Calculated properties

r²SCAN gives ZnRh6Cr5 in Immm, no. 71 a volume of 14 Å^3/atom.

r²SCAN gives Hf2Ti4In2N in I4/mmm a V_zz at the Hf nucleus of -29.7 ×10²¹ V/m², an electric field gradient asymmetry η at the hafnium nucleus of 0.07, an absolute value of the nuclear quadrupole coupling constant of hafnium of 2420 MHz, a max. NQR freq. (Hf) of 518 MHz, a V_zz at the Ti nucleus of -7.96 ×10²¹ V/m² and an electric field gradient asymmetry η at the titanium nucleus of 0.05.

r2SCAN + spin-orbit coupling gives C16H10BrNO3 in P-1, no. 2 a spin-orbit-induced spin splitting in the valence band of 0.00 meV, a valence-band spin-splitting coefficient α of 0.00 eV Å, a conduction-electron spin splitting of 0.00 meV and a spin-splitting coefficient α for conduction electrons of 0.00 eV Å.

r2SCAN+rVV10 shifted to the HSE06 gap predicts that PaHgPbBr6 in P-31c, no. 163 has a refractive index perpendicular to the c axis at 589 nm of 1.99 and a n_c(589 nm) of 1.94.

r²SCAN predicts that AlIr4B3 in Pmmm, no. 47 has an imaginary dielectric function ε_2 (interband only) at 0.5 eV of 40, an imaginary dielectric function ε_2 (interband only) at 0.75 eV of 21, an imaginary dielectric function ε_2 (interband only) at 1 eV of 16, an imaginary dielectric function ε_2 (interband only) at 1.25 eV of 18, an imaginary dielectric function ε_2 (interband only) at 1.5 eV of 15 and an imaginary dielectric function ε_2 (interband only) at 2 eV of 13.

r2SCAN shifted to the HSE06 gap gives NpCe3Na4S8 in R-3m, no. 166 a refractive index perpendicular to the c axis at 589 nm of 2.62 and a n_c(589 nm) of 2.19.

r²SCAN gives Nb2VFe5B2 in P4/mbm a second-order elastic constant C11 of 414 GPa, a second-order elastic constant C12 of 122 GPa, a second-order elastic constant C13 of 108 GPa, a second-order elastic constant C33 of 227 GPa, a second-order elastic constant C44 of 154 GPa and a second-order elastic constant C66 of 166 GPa.

r²SCAN predicts that TiTaW3 in Cm has an absorption cross section per unit volume of a small sphere in water from 400 to 700 nm of 12 μm²/μm³ and an absorption cross section per unit volume of a small sphere in water from 700 to 1350 nm of 4.6 μm²/μm³.

r2SCAN+U gives Ac3NiAl2O9 in P-3m1 a net magnetization of 0.1 μB per atom.

r²SCAN predicts that Ga2Pt8Fe in C2/m, no. 12 has a magnetic polarization J of 0.29 T and a spin polarization P at the Fermi energy of -16 %.

r²SCAN gives GaCa2Si3 in Imm2, no. 44 a real part of the dielectric constant at a wavelength of 633 nm of -0.68 and an imaginary dielectric function ε_2(633 nm) of 10.

r²SCAN gives Ti2Sc2C3 in C2/m, no. 12 a B of 153 GPa.